1. rhombohedral Mg4CuAu2 (R-3m, rhombohedral): DFT-r2SCAN electric field gradient Vzz at Au 1.50 ×10²¹ V/m², η of the EFG at Au 0.00
2. hexagonal Os2B3 (P63/mmc, hexagonal): DFT-r2SCAN electric field gradient Vzz at Os -15.7 ×10²¹ V/m², η of the EFG at Os 0.00, Os quadrupolar coupling magnitude 327 MHz, highest nuclear quadrupole resonance frequency of osmium 164 MHz
3. Rh7PtGa4 (P-1): DFT-r2SCAN electric field gradient Vzz at Pt -4.81 ×10²¹ V/m², η of the EFG at Pt 0.61
4. Ba2Cu3AuSb4 (P-4m2): DFT-r2SCAN electric field gradient Vzz at Au -2.31 ×10²¹ V/m², η of the EFG at Au 0.00
5. tetragonal BaAu4Ga4 (P42/nmc, tetragonal): DFT-r2SCAN electric field gradient Vzz at Au -10.4 ×10²¹ V/m², η of the EFG at Au 0.20
6. Ca3AuZn2 (P4/mmm): DFT-r2SCAN electric field gradient Vzz at Au -5.80 ×10²¹ V/m², η of the EFG at Au 0.00, Au quadrupolar coupling magnitude 76.7 MHz, highest nuclear quadrupole resonance frequency of gold 38.4 MHz
7. ZrPt2Cu2 (C2/m): DFT-r2SCAN electric field gradient Vzz at Pt -10.3 ×10²¹ V/m², η of the EFG at Pt 0.42
8. hexagonal Mg3PtAu2Ga3 (P-62m, hexagonal): DFT-r2SCAN electric field gradient Vzz at Au 25.3 ×10²¹ V/m², η of the EFG at Au 0.00, Au quadrupolar coupling magnitude 335 MHz, highest nuclear quadrupole resonance frequency of gold 167 MHz
9. tetragonal Cu9Au2Zn (P4/mmm, tetragonal): DFT-r2SCAN electric field gradient Vzz at Au -0.15 ×10²¹ V/m², η of the EFG at Au 0.00, Au quadrupolar coupling magnitude 1.95 MHz, highest nuclear quadrupole resonance frequency of gold 0.976 MHz
10. orthorhombic NbRhPt (Cmcm, orthorhombic): DFT-r2SCAN electric field gradient Vzz at Pt 9.96 ×10²¹ V/m², η of the EFG at Pt 0.26
11. monoclinic Ag2HgTcF8 (P2/m, monoclinic): DFT-r2SCAN electric field gradient Vzz at Hg -42.2 ×10²¹ V/m², η of the EFG at Hg 0.60, Hg quadrupolar coupling magnitude 395 MHz, highest nuclear quadrupole resonance frequency of mercury 209 MHz
12. orthorhombic AuScSnSe3 (Pnma, orthorhombic): r2SCAN+rVV10 electric field gradient Vzz at Au -40.5 ×10²¹ V/m², η of the EFG at Au 0.07, Au quadrupolar coupling magnitude 536 MHz, highest nuclear quadrupole resonance frequency of gold 268 MHz
13. monoclinic Na3Ca2AuO6 (C2/m, monoclinic): DFT-r2SCAN electric field gradient Vzz at Au -2.83 ×10²¹ V/m², η of the EFG at Au 0.23
14. Ti2Ir (Cmcm): DFT-r2SCAN electric field gradient Vzz at Ir 12.5 ×10²¹ V/m², η of the EFG at Ir 0.09, Ir quadrupolar coupling magnitude 247 MHz, highest nuclear quadrupole resonance frequency of iridium 124 MHz
15. orthorhombic KHg2GaBr4 (Fddd, orthorhombic): r2SCAN+rVV10 electric field gradient Vzz at Hg -2.95 ×10²¹ V/m², η of the EFG at Hg 0.29
16. tetragonal mercury(I) fluoride (HgF) (I4/mmm, tetragonal): r2SCAN+rVV10 electric field gradient Vzz at Hg -44.2 ×10²¹ V/m², η of the EFG at Hg 0.00, Hg quadrupolar coupling magnitude 413 MHz, highest nuclear quadrupole resonance frequency of mercury 207 MHz
17. SrAuGa (P63/mmc): DFT-r2SCAN electric field gradient Vzz at Au 32.1 ×10²¹ V/m², η of the EFG at Au 0.00
18. monoclinic Pt2AlSi (P21/m, monoclinic): DFT-r2SCAN electric field gradient Vzz at Pt -25.9 ×10²¹ V/m², η of the EFG at Pt 0.27
19. orthorhombic LaPd2Au2Zn (Cmmm, orthorhombic): DFT-r2SCAN electric field gradient Vzz at Au -24.9 ×10²¹ V/m², η of the EFG at Au 0.11, Au quadrupolar coupling magnitude 330 MHz, highest nuclear quadrupole resonance frequency of gold 165 MHz
20. monoclinic Mg3IrGa3 (C2/m, monoclinic): DFT-r2SCAN electric field gradient Vzz at Ir -17.7 ×10²¹ V/m², η of the EFG at Ir 0.34, Ir quadrupolar coupling magnitude 349 MHz, highest nuclear quadrupole resonance frequency of iridium 178 MHz
21. orthorhombic TiV2Pt (Ama2, orthorhombic): DFT-r2SCAN electric field gradient Vzz at Pt 1.61 ×10²¹ V/m², η of the EFG at Pt 0.35
22. orthorhombic Sr2NiIrGa4 (Amm2, orthorhombic): DFT-r2SCAN electric field gradient Vzz at Ir 19.0 ×10²¹ V/m², η of the EFG at Ir 0.27
23. cubic LaScIr4 (F-43m, cubic): DFT-r2SCAN electric field gradient Vzz at Ir -24.2 ×10²¹ V/m², η of the EFG at Ir 0.00, Ir quadrupolar coupling magnitude 478 MHz, highest nuclear quadrupole resonance frequency of iridium 239 MHz
24. hexagonal Mg3Pt2AuGa3 (P-62m, hexagonal): DFT-r2SCAN electric field gradient Vzz at Au 24.1 ×10²¹ V/m², η of the EFG at Au 0.00, Au quadrupolar coupling magnitude 319 MHz, highest nuclear quadrupole resonance frequency of gold 160 MHz